We ran HISS on a W interstitial defect (W(i)) in corundum (Al2O3) (spin state with total moment 0 μB for defect charge +6 and 1 μB for defect charge +5, metastable form of the defect at charge +5) (remark: the same atoms are lower as another defect; one charge is never the lowest (negative U); an unsure charge correction; such barriers missed their lab check, and real ones can be far lower) and found that its height of the crossing point above the initial-state minimum in the configuration coordinate diagram, hole capture at q = +5 is 0.07 eV and its hole capture barrier from Marcus theory (initial charge state +5) is 0.07 eV. When polar orthorhombic (Pca21) Hf0.5Zr0.5O2 with Ta on 12.5% of the cation sites and N on 6.25% of the anion sites (stress-free, one quasi-random Hf14Zr14Ta4O60N4 cell) is calculated with DFT-r2SCAN, the mean static k value at fixed strain is 25.3, the static dielectric constant along the long a axis at fixed strain is 21.9, the clamped static relative permittivity along b is 26.8 and the polar-axis (c) static dielectric constant, strain-clamped is 27.3. We ran RPBE//rev-vdW-DF2 on the reaction AlClF2* → AlF2* + Cl* on Al-terminated D023-ZrAl3(110) (remark: this method puts whole depositions too far uphill) and found that its reaction energy E_rxn, non-interacting separate adsorbates is 0.11 eV. We ran DD-r2SCAN on a W–H defect pair (W(Hf)–H(i)) in HfO4Zr [Pc, no. 7] (spin state with total moment 1 μB for defect charge -2 and 0 μB for defect charge -3, metastable form of the defect at charge -2) and found that its total mass-weighted distortion ΔQ (-2/-3) is 2.94 amu^½ Å and its largest atomic displacement between the -2 and -3 charge states is 0.33 angstrom. When a surface Hf atom (bonded to 5 O and F, and to N of the adsorbate; 3.4 Å below the adsorbate-free surface's top heavy atom) beside intact adsorbed SiMe2(NMe2)2 on amorphous HfO2 bearing 6.7 fluorine atoms per square nanometer (surface concentration Γ = 0.84 nm⁻²) is calculated with HSE06 ΔSCF on r2SCAN+rVV10 geometries (remark: its lab check passed, but had no case like this; one small patch, and a learned potential made the glass; the surface is metastable, as it has a lower form; less sure for a transition metal in a compound), the EB(Hf 4f7/2) − EB(substrate Hf 4f7/2) is 0.46 eV. When Ti replacing Sn (TiSn) in rutile O2Sn [P42/mnm, no. 136] (spin magnetic moments of 1 and 0 μB in charge states +1 and 0, respectively) is calculated with HISS + one-dimensional multiphonon theory with HSE06 coupling (remark: other routes probably dominate; such values missed their lab check badly, and real capture can be far faster), the direct nonradiative multiphonon electron capture cross section at T = 300 K, initial charge state +1 is 2.5e-24 cm². When single Pb atom on freestanding 1T-SnS2 monolayer with two S vacancies at nearest sites on opposite faces is calculated with r2SCAN+rVV10 (remark: not checked against measurements), the permeation barrier across the sheet, referenced to the lowest-energy site is 2.06 eV. When an O atom (bonded to 3 Hf at 2.03 to 2.16 Å; 2.5 Å from the defect's centre; 3.4 Å into the amorphous HfO2 from the SiO2/HfO2 interface nearest the channel's upper face) at an O vacancy (charge 0; 2.7 Å into the amorphous HfO2 from the SiO2/HfO2 interface nearest the channel's upper face) in a stack of film of HfO2 on SiO2-covered Si(001) is calculated with PBEsol ΔSCF on HSE06 geometries (remark: atoms' shifts narrowly missed their lab check; one small model of the interface; without the defect, a final state kept from drawing electrons into an empty level; a final state kept from drawing electrons into an empty level), the O 1s core-level shift (CLS) referenced to the same atom in the defect-free cell is 0.03 eV, the O 1s core-level shift in the initial-state approximation, with respect to the same atom in the absence of the defect is 0.11 eV and the final-state (screening) contribution to the O 1s binding energy shift relative to the same atom in the defect-free structure is -0.08 eV. When the reaction RhO(EtCp)* → RhO* + (EtCp)* on Rh(100) is calculated with RPBE//rev-vdW-DF2 (remark: a bond is so stretched that an adsorbate may be little more than its pieces; further bonds break past the saddle), the activation energy from the adsorbed reactant is 0.57 eV. We ran PBEsol on HSE06 geometries on a Sc–Ti defect pair (ScSi–TiSi) in 4H-CSi (4H polytype, charge 0, spin 1/2, on the quasi-cubic site of Si and the quasi-cubic site of Si, about C1 symmetry, nucleus: C with 4 Si at 1.87 to 1.90 Å, 2.8 Å from the atom with the most spin, the higher in isotropic coupling's size of 2 such) and found that its isotropic ¹³C hyperfine coupling constant is 8.68 MHz, its axial component b of the carbon-13 hyperfine tensor (A∥ = a + 2b) is 7.28 MHz and its integrated spin magnetization in the atom's Voronoi volume is 0.067 electrons. We ran optB88-vdW//rev-vdW-DF2 on the elementary step NH* → H* + N* on NH/Mo(321) (14.4 NH nm⁻² preadsorbed) (A = 1.11 nm²) (remark: the same calculation in rev-vdW-DF2 missed its lab check on clean surfaces' barriers; the layer rearranges into a higher form than its reference, and a lower one may exist; the search may have missed a lower arrangement of the layer) and found that its activation energy from the adsorbed reactant is 0.93 eV, its reverse activation energy relative to the separately adsorbed products is 1.45 eV and its change in transition-state energy from the clean surface, with both energies relative to the gas is 0.81 eV. When the band of the torsion of OH bonded to Ga (mixed with the Ga-O stretch of OH bonded to Ga; the highest in wavenumber of 4 such; one mode per cell) on GaN(0001) with three OH and one H2O per four surface Ga atoms (one adsorbate on each) (simulation cell of 1.0 nm²) is calculated with r2SCAN+rVV10 (remark: not checked against measurements; the slab has an unscreened polarization field), the out-of-plane IR intensity per cell is 38 km/mol. When the aqueous conversion of [Bi(C2O4)(OH)(H2O)3] (pentagonal pyramidal, singlet, ligand bound by 2 carboxyl O) to [Bi(C2O4)(OH)(H2O)2] (square pyramidal, singlet, ligand bound by 2 carboxyl O) (balanced by liquid water; ligand, in any protonation state: oxalate) is calculated with ωB97M-V/SMD//B3LYP-D4 with 12 explicit outer waters and a learned potential's vibrations (remark: not checked against measurements; unsure by about 10 kJ/mol), the standard Gibbs free energy change at 25 °C is 11.0 kJ/mol. When a free-standing [110] NW (diameter 1.58 nm) of cubic NTi [Fm-3m, no. 225] (62 atoms/cell, cell formula Ti31N31) is calculated with DFT-r2SCAN (remark: magnetic here, unlike the bulk, perhaps spuriously), the DOS at EF is 0.342 states/(eV atom). When Pt on Ti's site in rutile TiO2 [P42/mnm] (net spin 1 μB at charge -1 and 0 μB at charge -2) is calculated with DFT-r2SCAN (remark: the spin is unsure; depends on the cell's size; this method missed its lab check), the ε(-1/-2) − Ev is 2.13 eV and the Ec − ε(-1/-2) is 0.08 eV. When Fe replacing Ga (FeGa) in β-Ga2O3 (charge -1, spin 2, on the Ga site with 6 O at a mean 2.00 Å, about Cs symmetry, nucleus: O with 3 Ga at 1.84 to 2.04 Å and 1 Fe at 2.10 Å, 2.1 Å from the atom with the most spin, mean of 3 alike) is calculated with DFT-HSE06 (remark: the sign means little, as η is near 1), the ¹⁷O quadrupole coupling constant is 3.42 MHz and the asymmetry of the EFG tensor is 0.94.